{"compound": "hexagonal C2 N2 Ta1 Ti3", "space_group": "P-6m2", "method": "PBEsol+SOC", "average DOS within approximately ±0.2 eV of the Fermi level [states/eV per atom]": 0.391}
{"compound": "trigonal Ga1 Sb1 Sn1", "space_group": "P-3m1", "system": "+3% axial strain along [1-100] at fixed cross-section", "method": "DFT-PBEsol", "average DOS within approximately ±0.2 eV of the Fermi level [states/eV per atom]": 0.058, "energy difference ΔE with respect to the unstrained lattice [meV/atom]": 6.446, "axial stress under uniaxial loading (tensile positive) [GPa]": 2.171}
{"compound": "CaZn2La", "space_group": "Fm-3m", "method": "OFR2", "average DOS within approximately ±0.2 eV of the Fermi level [states/eV per atom]": 0.707}
{"compound": "LaCuO3", "space_group": "R-3c", "system": "+1.2% uniaxial strain along [0001]", "method": "DFT-HSE06", "average DOS within approximately ±0.2 eV of the Fermi level [states/eV per atom]": 0.200}
{"compound": "rhombohedral Fe3 V1 Zr2", "space_group": "R-3m", "system": "12 GPa", "method": "DFT (LDA)", "remark": "doubtful: the result may owe much to the strain of another method's geometry", "average DOS within approximately ±0.2 eV of the Fermi level [states/eV per atom]": 1.126, "spin polarization near the Fermi level [%]": -20.26, "largest on-site spin moment [Bohr magnetons]": 1.031}
{"compound": "monoclinic Co1 Cu1 Mg2 Zn2", "space_group": "C2/m", "method": "DFT-HSE06", "average DOS within approximately ±0.2 eV of the Fermi level [states/eV per atom]": 0.333}
{"compound": "tetragonal Ag1 Co1 Zr4", "space_group": "P4/mmm", "method": "DFT-HSE06", "average DOS within approximately ±0.2 eV of the Fermi level [states/eV per atom]": 0.406, "spin polarization near the Fermi level [%]": -30.14, "largest on-site spin moment [Bohr magnetons]": 1.759}
{"compound": "tetragonal Co2 Ga1 Sc3", "space_group": "P4/mmm", "system": "-3.6% strain applied along the [001] axis", "method": "optB86b-vdW", "average DOS within approximately ±0.2 eV of the Fermi level [states/eV per atom]": 0.513, "spin polarization near the Fermi level [%]": 24.02, "largest on-site spin moment [Bohr magnetons]": 0.634}
{"compound": "cubic Mg1 O1 Y3", "space_group": "Pm-3m", "system": "lattice fixed to that of MgLa3O", "method": "DFT (LDA)", "average DOS within approximately ±0.2 eV of the Fermi level [states/eV per atom]": 0.681}
{"compound": "tetragonal Ag1 Ge2 Pd1 Sr1", "space_group": "I-4m2", "method": "TM", "average DOS within approximately ±0.2 eV of the Fermi level [states/eV per atom]": 0.470}
{"compound": "rhombohedral Ca1 Pt3 Sr1 Zn1", "space_group": "R3m", "system": "+1.5% axial strain along [1-100] at fixed cross-section", "method": "BEEF-vdW", "average DOS within approximately ±0.2 eV of the Fermi level [states/eV per atom]": 0.326, "energy difference ΔE with respect to the unstrained lattice [meV/atom]": 2.101, "axial stress under uniaxial loading (tensile positive) [GPa]": 2.237}
{"compound": "tetragonal Mo1 Ti2 Zr1", "space_group": "P4/mmm", "method": "DFT-PBEsol", "average DOS within approximately ±0.2 eV of the Fermi level [states/eV per atom]": 1.589, "mean Fermi speed [10⁵ m/s]": 2.942, "isotropically averaged Drude plasma energy [eV]": 5.135, "Drude ħω_p (ab-plane component) [eV]": 5.538, "c-axis unscreened plasma energy [eV]": 4.215, "ρ_0λ averaged over transport directions [10⁻¹⁶ Ω m²]": 6.365}